Calculated properties

[HSE] interstitial H near the interface of Hf0.5Zr0.5O2/SiO2 on Si(001), 0.7 Å into the amorphous SiO2 from interface 2, the first interface of SiO2 with Hf0.5Zr0.5O2, bonded to 1 O at charge +1, bonded to 1 Hf + 1 Zr at charge -1 (remark: one site in one model; the H stays a proton, with its electrons on the stack's own atoms; this method missed its lab check): isotropic hyperfine coupling constant A_iso of the 177Hf nucleus with the most spin density, charge state 0 = 255.3 MHz
[GGA-PBEsol] bare Mo(110) surface, band of the twist of NH2 bonded to two Mo (one mode per cell) at the reacting site before the step NH2* → NH* + H* (earlier: NH2 is adsorbed alone), lateral cell size 1.1 nm² (remark: such values missed their lab check in r2SCAN+rVV10): harmonic vibrational frequency = 622 cm-1
[HISS] Ge dangling bond (backed by three Si) with added F near the interface of SiO2 on relaxed Si0.75Ge0.25(001), 0.6 Å from interface 2 on the Si0.75Ge0.25 side (remark: one site in one model; shallow levels aren't counted; a lower structure may be missing): stable charge state q for EF anywhere in the Si0.75Ge0.25 band gap = 0.00 e
[r2SCAN+rVV10] β-Si3N4(0001) with 6.0 NH2 and 6.0 NH per nm², reaction Al-N-H* + BCl3 → Al-N-BCl2* + HCl (next cycle's ligand exchange; following N-H* + AlMe3 → N-AlMe2* + CH4 and then N-AlMe2* + NH3 → N-AlMe(NH2)* + CH4 and then N-AlMe(NH2)* + NH3 → N-Al(NH2)2* + CH4; the grafted Al is bonded to one N and two NH2 of the surface), 1.50 nm² cell: new B-N bond length in the product = 1.37 angstrom
[PBEsol on rescaled r2SCAN geometries] Ru (P63/mmc), Ta-N pair (Ta on Ru's site and interstitial N), 96-site supercell, 4.29 Å apart, sharing 1 host neighbour, N beside 6 Ru (remark: not checked against measurements; may not be converged with the k-mesh): binding energy (positive for attraction) = -0.017 eV
[r2SCAN ΔSCF on r2SCAN+rVV10 geometries] bare m-HfO2(-111) surface, C atom (bonded to 2 F and C, and to Hf of the surface) of intact adsorbed hexafluorobutadiene, coverage 0.76 × 10¹⁴ cm⁻² (remark: not checked against measurements; at best metastable, as a reacted form is lower): BE(C 1s) − BE(C 1s, C bonded to 2 F and C in C4F6 gas) = -2.89 eV, initial-state contribution to the C 1s core-level shift relative to C bonded to 2 F and C in gas-phase C4F6 = -1.64 eV, relaxation contribution to the C 1s chemical shift, referenced to carbon bonded to 2 F and one C in the free C4F6 molecule = -1.25 eV
[r2SCAN+rVV10] (111) surface of germanium with one Br atop every top-layer Ge atom, etch step (*Ge)3GeBr + HF(g) → (*Ge)3GeF + HBr(g) (HF replacing Br), lateral cell area of 1.25 nm²: new Ge–F bond length in the product = 1.74 angstrom
[r²SCAN] wurtzite AlN, Be(Al)–Ge(Al) complex, lowest-energy configuration for each charge state (remark: not checked against measurements): minimum principal component of the elastic dipole tensor for q = 0 (positive = expansive) = -5.7 eV, second-largest principal component of the elastic dipole tensor for charge state 0 (positive if the defect expands the lattice) = -5.2 eV, largest principal value of the elastic dipole tensor in charge state 0 (positive for lattice expansion) = -4.4 eV
[r2SCAN on HSE06 geometries] 4H-SiC, B(Si)–Mg(Si) complex, 4H polytype, charge 0, spin 3/2, on the quasi-cubic site of Si and the quasi-cubic site of Si, about C1 symmetry, nucleus: B with 4 C at 1.67 to 1.77 Å, part of the defect, 1.67 Å from the atom with the most spin (remark: the ground state is unsure; in a test radical the isotropic part was over 25% off the all-electron value): isotropic ¹¹B hyperfine coupling constant = -8.26 MHz, ¹¹B anisotropic hyperfine constant b (A∥ = a + 2b) = 0.68 MHz
[RPBE] Si•(Si₂Ge) dangling bond near the SiO2/Si0.5Ge0.5(001) interface with the Si0.5Ge0.5 held to the Si in-plane lattice, 0.8 Å into the Si0.5Ge0.5 from interface 2, total charge 0, reaction: Si• + HCl → Si-Cl + H (remark: one path at one site in one model; the released atom ends up bonded, not free; not checked against measurements): ΔE_rxn = -0.95 eV
[ωB97M-V/SMD//B3LYP-D4] first transition state in the aqueous cleavage of the Si-N bond of SiF2-NH in the ring SiF2NH(SiH2NH)3 (a cluster model of silicon nitride) by water, 3 further explicit waters, in pure water, associative path; at this point: Si-O forms: WBI of the Si–N bond to the leaving group = 0.78, IAO charge on the central Si atom = 1.92 e, IAO charge on the leaving N = -1.19 e, forming-bond Si–O Wiberg index = 0.16
[GGA-PBEsol] α-cristobalite SiO2(101) surface with 4.9 single silanol groups per nm², band of the O-H stretch of OH bonded to Si (one mode per cell) at the reacting site after the step Ta-O-H* + HfCl4 → Ta-O-HfCl3* + HCl (earlier: TaCl5 binds at O-H and loses Cl as HCl, then H2O replaces the grafted group's Cl with OH, releasing HCl (four times)), lateral cell size 1.6 nm² (remark: the product may have lower forms): average length of the bonds undergoing the stretching vibration = 0.976 angstrom
[r2SCAN+rVV10//rev-vdW-DF2] H transfer from adsorbed CH3OH to the Mo/Si-terminated tetragonal MoSi2(110) surface to give CH3O* and H* (remark: the same calculation in rev-vdW-DF2 missed its lab check): ETS − EIS, with the adsorbed reactant as initial state = 1.05 eV, Ea,app (from the gas-phase reactant) = 0.10 eV
[r²SCAN] amorphous Ga-Zn mixed oxide with a molar Ga-to-Zn ratio of 5:1, O atom (bonded to 3 Ga; 3.27 Å from the defect) at an O vacancy holding one H (charge -1; as H on metal; the missing O was bonded to 2 Ga and 1 Zn; nearest metals Ga at 1.6 Å, Ga at 1.6 Å, Zn at 2.3 Å, Ga at 2.9 Å and Ga at 3.1 Å) (remark: not checked against measurements; a learned potential made the glass; metals trap two of the electrons; without the cell's charged background, about 0.2 eV higher per unit of positive charge; with the core hole its sign may differ): ΔEB(O 1s, initial state) with respect to the pristine-film O average = -0.24 eV, change in the atom's initial-state O 1s binding energy on introducing the defect = -0.26 eV
[harmonic transition-state theory on r2SCAN+rVV10//rev-vdW-DF2] reaction Ir(acac)(CO)2* → Ir(acac)(CO)* + CO* on Ir(211) precovered with 1.6 acac per nm², 1.82 nm² cell, acac: acetylacetonate (remark: the same calculation in rev-vdW-DF2 missed its lab check on clean surfaces' barriers; the layer rearranges into a higher form than its reference, and a lower one may exist; the layer has a lower arrangement that the search missed; the search may have missed a lower arrangement of the layer; may be too fast, as any rise to the separated fragments isn't counted): log10 of the rate constant of the forward reaction in s⁻¹ at 200 °C = 12.7, log10 of the rate constant of the forward reaction in s⁻¹ at 300 °C = 12.8, log10 of the rate constant of the forward reaction in s⁻¹ at 400 °C = 12.8
[LAK on r2SCAN geometries] a-InGaZnO4 model prepared by cooling at 270 K/ps, O atom (bonded to 1 In, 1 Ga and 2 Zn; 3.97 Å from the defect) at an O vacancy holding one H (charge -1; as H on metal; the missing O was bonded to 1 In, 1 Ga and 2 Zn; nearest metals Ga at 1.7 Å, Zn at 1.9 Å, In at 2.1 Å, Zn at 2.2 Å and Zn at 3.4 Å) (remark: such values missed their lab check; a learned potential made the glass; metals trap two of the electrons, and in HSE06 such forms are almost never as stable as charge +1): nuclear quadrupole coupling constant C_Q of ¹⁷O = -2.51 MHz
[r2SCAN molecular dynamics] fluorinated anatase TiO2(001), with 4.7 terminal F per nm², recoil ejection of O from the surface, PKA: O with 3 O–Ti bonds to the surface, depth from topmost atom: 1.90 Å, E_PKA = 13.44 eV, direction: outward normal, cell: 1.28 nm², temperature: 0 K, one trajectory: local magnetic moment in the atomic spheres of the O at 48.29 fs = 1.26 μ_B, local magnetic moment in the atomic spheres of the O at 65.35 fs = 1.33 μ_B
[HSE06 ΔSCF on r2SCAN+rVV10 geometries] (100)-oriented Si0.5Ge0.5 with a bare surface (tilted dimers, p(2×2) superstructure), C atom (bonded to 2 H, O and C) of intact adsorbed EtOH, coverage 0.82 × 10¹⁴ cm⁻² (remark: not checked against measurements; one random arrangement of the alloy; less sure, as electrons probably drifted into a level that the hole pulls down): ΔEB C 1s (ref. C bonded to 2 H, O and C in gaseous EtOH) = -0.18 eV
[r²SCAN] V_Al near the Si3N4/Al0.25Ga0.75N interface on the polar faces of Al0.25Ga0.75N, interface 1 (Si3N4 against metal-polar (0001) Al0.25Ga0.75N), 5.8 Å into Al0.25Ga0.75N, bonded to 4 N (remark: one site in one model; not converged with the cell's size; the same calculation in HSE06 missed its lab check): thermodynamic charge transition level ε(-2/-3) referenced to the Al0.25Ga0.75N valence band maximum = 1.66 eV
[r²SCAN] Ru atom dissolved interstitially in amorphous GeSe, most stable site in each amorphous cell, cell-averaged (remark: not checked against measurements; a learned potential made the glass; charge or spin leaves the guest in some cells; an electronic state is unsure): (0/−) thermodynamic transition level above the valence band edge = 0.68 eV
[PBEsol on HSE06 geometries] periclase (MgO), B(Mg)–N(O) complex, +1 charge state, S = 1/2, symmetry close to Cs (remark: this charge is never the stable one): integrated spin density summed over all B sites = -0.01 electrons, integrated spin density summed over all Mg sites = 0.03 electrons, integrated spin density summed over all N sites = 0.59 electrons, integrated spin density summed over all O sites = 0.39 electrons
[LDA on PBEsol geometries] RhSi (Pnma), randomly placed N atoms on Rh sites, 6.0 per 100 lattice sites, or 12% of the Rh sites (remark: many defects may have changed form on relaxing): electronic density of states at the Fermi energy, N(EF) = 0.31 states/(eV atom)
[DD-r2SCAN] ordered Hf0.5Zr0.5O2 (Pc, No. 7), W(Hf)–H(i) complex, total magnetic moment 1 μB for q = +2 and 2 μB for q = +1, metastable configuration at q = +2 (remark: the pair isn't bound at some charges; the host also self-traps holes; such barriers missed their lab check, and real ones can be far lower): Eb (Marcus), hole capture, q = +1 = 1.55 eV
[HSE] ordered GeSe0.25S0.75 (P-1, No. 2), Na(Ge), ordered alloy, site 2i, nearest neighbors S ×3, mean distance 2.44 Å, μ set to pure-element values (remark: not checked against measurements): ΔHf (EF = E_VBM + Eg/2) = -1.79 eV, defect charge state q (EF at midgap) = -1 e, E_f(q = -1, EF = E_VBM) = -0.98 eV
[ωB97M-V/SMD//B3LYP-D4] intermediate in H3O⁺-mediated acid hydrolysis of the Ge-Si bond of Ge(SiH3)3-SiH3, a SiGe cluster model, in aqueous solution, 3 further explicit waters, etchant at 1 mol/L, dissociative path; at this point: with the bond broken and nothing in its place: WBI of the Ge–Si bond to the leaving group = 0.17, IAO charge on the central Ge atom = 0.12 e, IAO charge on the leaving Si = 0.76 e
[r2SCAN+rVV10] amorphous Al2O3 with 7.2 F per nm², ligand transfer F* + HI → I* + HF, which hands I to a top Al atom (originally bonded to 2 O and 2 F), 1.11 nm² cell (remark: one patch of a glass that a learned potential made; the surface is metastable, as it has a lower form): Bader charge on the reacting Al atom in the transition state = 2.58 e, Bader charge on the reacting F atom in the transition state = -0.80 e, Bader charge on the reacting H atom in the transition state = 0.36 e, Bader charge on the reacting I atom in the transition state = -0.38 e
[PW6B95-D3(BJ)//ωB97X-D3(BJ)] reactant complex of the gas-phase protolysis Al(CH3CH(CH3)O)(CH3)2 + CH3C(O)OH → Al(CH3CH(CH3)O)(CH3C(O)O)(CH3) + CH4, singlet state (remark: not checked against measurements): enthalpy at 298 K with respect to the infinitely separated reactants = -82.9 kJ/mol
[harmonic transition-state theory on rev-vdW-DF2] reaction Ni(CH2CHCH2)(Cp)* → Ni(CH2CHCH2)* + (Cp)* on Ni/Si-terminated NiSi(111) precovered with 4.3 I per nm², simulation cell of 1.16 nm² in the surface plane (remark: this method missed its lab check on clean surfaces' barriers; the layer rearranges into a higher form than its reference, and a lower one may exist; DFT didn't follow the whole path; may be too fast, as any rise to the separated fragments isn't counted): log10 of the rate constant of the forward reaction in s⁻¹ at 200 °C = 6.2, log10 of the rate constant of the forward reaction in s⁻¹ at 300 °C = 7.4, log10 of the rate constant of the forward reaction in s⁻¹ at 400 °C = 8.3
[r²SCAN] amorphous In-Ga mixed oxide with a molar In-to-Ga ratio of 1:2, O atom (bonded to 1 In and 2 Ga; 3.29 Å from the defect) at interstitial H (charge -1; as H on metal; nearest metals Ga at 1.7 Å, In at 2.1 Å, Ga at 2.5 Å, Ga at 3.1 Å and Ga at 3.4 Å) (remark: not checked against measurements; a learned potential made the glass; usually not the lowest form at this charge; without the cell's charged background, about 0.2 eV higher per unit of positive charge; with the core hole its sign may differ): ΔEB(O 1s, initial state) with respect to the pristine-film O average = -0.52 eV, change in the atom's initial-state O 1s binding energy on introducing the defect = 0.10 eV
[LC-ωPBE-D3(BJ)/SMD//B3LYP-D4 with no outer waters] aqueous conversion of [Zr(C6H4NO2)(OH)(H2O)5]²⁺ (dodecahedral, singlet, ligand bound by 1 carboxyl O and 1 ring N) to [Zr(C6H4NO2)(OH)(H2O)4]²⁺ (pentagonal bipyramidal, singlet, ligand bound by 1 carboxyl O and 1 ring N), balanced by liquid water; ligand, in any protonation state: picolinate (remark: not checked against measurements): change in standard Gibbs free energy at 25 °C = -15.6 kJ/mol
[PBEsol on rescaled r2SCAN geometries] TiSi2 (Fddd, No. 70), freestanding 1.24-nm-thick (111)-oriented thin film, a<b<c axis convention, 20 atomic layers, both sides ending in Si with the cut 0.28 Å above the next Si layer, ordered layer of adsorbed N (4.4 atoms/nm²) on the top surface (remark: this method missed its lab check on elements' work functions): electron work function W, mean of the top and bottom sides = 4.85 eV
[PBE0-D3(BJ)/SMD//B3LYP-D4] hydrolysis of SiH3–GeH3 (a cluster mimicking SiGe) at the Si–Ge bond promoted by H3PO4(aq), 3 extra explicit H2O, [etchant] = 1 M, direct route, no adduct (remark: this method missed its lab check): relative Gibbs energy of the pre-reactive complex (25 °C, separated reactants as zero) = 28.1 kJ/mol, Gibbs free energy ΔG of transition state 1 (where Si–O forms, Si–Ge breaks and H is transferred) relative to the reactants at infinite separation at 25 °C = 116.5 kJ/mol, relative Gibbs energy ΔG of the intermediate (bond cleaved, incoming group bound to the central atom, 25 °C, separated reactants as zero) = 104.3 kJ/mol, ΔGPC relative to isolated reactants (T = 25 °C) = -20.6 kJ/mol